Computed values

At the r2SCAN level, Ag at the Σ3 (112)[1-10] symmetric tilt grain boundary in fcc Ir (substituting on the most open Ir site, one solute atom per 0.72 nm²) (remark: this method missed its lab check) shows a segregation energy ΔE_seg from a bulk Ir substitutional site (negative if bound) of -0.45 eV. At the r2SCAN level, copper at the coincidence-lattice interface between Ir(111) and the N-terminated (000-1) face of wurtzite-structure AlN (solute at the most compressed of the Ir sites, 0.77 nm² of interface per solute, matching 4:3 surface unit cells, rotated 30°, AlN at 1% and 1% strain) (remark: not checked against measurements; an idealized interface, with no sites tried inside the AlN) shows a segregation energy ΔE_seg from a bulk Ir substitutional site (negative if bound) of 0.46 eV. According to RPBE, Ru at the Ir/β-Si3N4 coincidence phase boundary, (111) plane of Ir against (0001) plane of β-Si3N4 (1 solute per 1.60 nm², 25:3 surface unit cell match, twist angle 30°, Si3N4 strain 3.2% and 3.2%) (remark: not checked against measurements; an idealized interface, with no sites tried inside the Si3N4) has a segregation energy at the preferred site with respect to the substitutional position in bulk Ir (negative = exothermic) of -0.06 eV.